At the r2SCAN+rVV10 level, h-BN-like GaN with 25% Nd substitution on the cation sublattice, layers constrained to be planar (cell and ions relaxed to zero stress, single Ga36Nd12N48 SQS cell) shows a Ga effective coordination number of 3.4, an average length of bonds to Ga of 1.956 Å, a Nd effective coordination number of 4.4, an average length of bonds to Nd of 2.336 Å, a N effective coordination number of 3.0 and an average length of bonds to N of 1.985 Å.
At the r2SCAN+rVV10 level, Ca+Ge co-substituted rocksalt GaN (cation-site fractions: 4.17% Ca, 4.17% Ge) (cell and ions relaxed to zero stress, single Ga44Ca2Ge2N48 SQS cell) shows a Ga effective coordination number of 5.9, an average length of bonds to Ga of 2.109 Å, a Ge effective coordination number of 6.0, an average length of bonds to Ge of 2.043 Å, a Ca effective coordination number of 6.0 and an average length of bonds to Ca of 2.291 Å.